Compound; Symmetry; Theory; Remark; Result
PbTe2; Pa-3, No. 205; r²SCAN with spin–orbit coupling; The undoped crystal's own electrons and holes change the coefficient by 10 μV/K or more up to 10¹⁹ per cm³ at 300 K, up to 10¹⁹ at 600 K and up to 10²⁰ at 900 K, and the second set's often at heavier doping and lower temperature too. Those values hang on the gap, and on giving electrons and holes the same relaxation time. r2SCAN can close a real gap. HSE06 gives these bands no gap; "undoped Seebeck coefficient at room temperature -10 uV/K; undoped Seebeck coefficient at 600 K 30 uV/K; undoped Seebeck coefficient at 900 K 55 uV/K"
chalcopyrite silver gallium sulfide; -; r²SCAN with spin–orbit coupling; -; undoped Seebeck coefficient at 900 K -690 uV/K
YCu4In; F-43m; HSE06 with spin–orbit coupling; -; "undoped Seebeck coefficient at room temperature 7 uV/K; undoped Seebeck coefficient at 600 K 12 uV/K; undoped Seebeck coefficient at 900 K 18 uV/K"
DyIrSi3; I4mm, No. 107; HSE06; -; "thermopower S (undoped, a direction, 300 K) 2 uV/K; thermopower S (undoped, a direction, 600 K) 3 uV/K; thermopower S (undoped, a direction, 900 K) 2 uV/K; c-axis Seebeck coefficient α_c (undoped, T = 300 K) 3 uV/K; c-axis Seebeck coefficient α_c (undoped, T = 600 K) 6 uV/K; c-axis Seebeck coefficient α_c (undoped, T = 900 K) 10 uV/K"